Compound	Symmetry	expt.	Functional	Shear modulus [GPa]	Young's modulus [GPa]
Sb<sub>4</sub>SeTe<sub>2</sub>	R-3m, #166	-	r²SCAN+D4	19	47
Ti3AlC2	P63/mmc	shear modulus = 124 GPa, Young's modulus = 289 GPa (MAX phase)	r²SCAN+rVV10	141	332
CdIn3Sb3Te	R3m	-	r²SCAN+rVV10	19	50
C<sub>4</sub>NbZr<sub>3</sub>	Pm-3m, #221	-	r²SCAN	190	454
LaPdSn<sub>3</sub>	I4mm, #107	-	r²SCAN	20	55
MgHg3Te4	P-43m	-	r²SCAN+rVV10	13	36
GeO<sub>8</sub>Ti<sub>3</sub>	Amm2, #38	-	r²SCAN	117	299
ScNiH4	Cmc21	-	r²SCAN	58	150